Computed values

| Crystal | Space group | Case | Method | Remark | Result |
|---|---|---|---|---|---|
| Ag5In | P-62m | - | GGA-PBEsol | - | C33 179.1 GPa; C44 24.60 GPa; orientationally averaged unscreened plasma frequency 7.615 eV; intraband plasma energy for polarisation parallel to the basal plane 7.070 eV; Drude ħω_p (c-axis component) 8.600 eV; ⟨ρλ⟩ (orientational average) 10.69 10⁻¹⁶ Ω m² |
| V4NiPd | Cmmm | - | r²SCAN | - | a 3.967 angstrom; unit-cell parameter b 12.07 angstrom; unit-cell edge length c 3.238 angstrom; mass per unit volume 7.901 g/cm3; ⟨dNN⟩ 2.561 angstrom; shortest V–neighbor distance in the first coordination shell 2.561 angstrom |
| LuAlO3 | R-3c | - | SevenNet-0 (machine-learned potential) | - | formation enthalpy -3.3 eV per atom |
| ordered Mg0.2Zn0.8S0.6Se0.4 | R3m | +3.6% uniaxial strain parallel to [1-100] | HSE | - | mean atomic volume 22 A^3/atom |
| rock salt SrSe | - | - | DFT-LDA | - | ν (Hill average) 0.240; polycrystalline P-wave velocity 4.382 km/s; transverse wave speed cT in a polycrystalline solid 2.562 km/s; Debye temperature from elastic constants 275.7 K |
| NiAgIn4 | P4/mmm | - | r²SCAN | - | a 4.419 angstrom; unit-cell edge length c 6.642 angstrom; mass per unit volume 8.013 g/cm3; ⟨dNN⟩ 2.706 angstrom; shortest Ni–neighbor distance in the first coordination shell 2.676 angstrom; longest Ni bond length in the first coordination shell 2.676 angstrom |
| TaW2Mo | Immm | external pressure of 16 GPa | HISS | - | electronic density of states near the Fermi level (within about 0.2 eV) 0.290 states/eV per atom; mean Fermi speed 8.891 10⁵ m/s |
| hexagonal ZrO | - | - | r²SCAN | - | formation enthalpy -2.9 eV per atom |
| Al2B | R-3m | - | r2SCAN+D3(BJ) | - | electronic density of states near the Fermi level (within about 0.2 eV) 0.253 states/eV per atom; orientationally averaged unscreened plasma frequency 9.657 eV; intraband plasma energy for polarisation parallel to the basal plane 9.799 eV; Drude ħω_p (c-axis component) 9.367 eV; ⟨ρλ⟩ (orientational average) 7.051 10⁻¹⁶ Ω m²; basal-plane ρλ 6.907 10⁻¹⁶ Ω m² |
| ordered HgS0.5Se0.5 | I-42d | - | GGA-PBEsol | - | formation enthalpy -0.2 eV per atom |
| ScTiAg8 | P4/m | - | MACE-MPA-0 (machine-learned potential) | - | mean atomic volume 18 A^3/atom |
| ZrAuGa | F-43m | - | DD-PBE0 | - | computed band-gap energy 0.8 eV |
| ordered Ga2Sb0.5P0.5Bi | I-4 | - | MACE-MPA-0 (machine-learned potential) | - | formation enthalpy -0.1 eV per atom |
| In2BAs2Sb | Imm2 | - | r2SCAN-L | - | formation enthalpy -0.1 eV per atom |
| MgCd2Sn | P4/mmm | - | WC | - | mean atomic volume 22 A^3/atom |
| ordered Sn0.4Si0.6 | R3m | - | HSE | - | computed minimum direct band gap 0.330 eV |
| GaSeH | P1 | - | HISS | - | computed band-gap energy 2.8 eV |
| AuAg | P-6m2 | - | HSE | - | computed band-gap energy 0.0 eV |
| Ca2CuPtN | P4/mmm | - | optB88-vdW | - | electronic density of states near the Fermi level (within about 0.2 eV) 0.161 states/eV per atom |
| ordered RbZnP0.5As0.5 | P-6m2 | - | r²SCAN | - | mean atomic volume 27 A^3/atom |
| K3RbCl4F4 | Amm2 | - | r2SCAN+rVV10 | doubtful | directionally averaged hole effective mass (harmonic mean) 2.863 m_0 |
| K2CdSiTe4 | I-42m | - | WC | - | electron effective mass m* 0.32 m_0 |
| Li2YRhO4 | P2/m | cell parameters taken from Li2ScRhO4 | M06-HF | - | computed minimum direct band gap 11.52 eV |
| InAl3NSb3 | R3m | - | r2SCAN+rVV10 | - | formation enthalpy -0.1 eV per atom |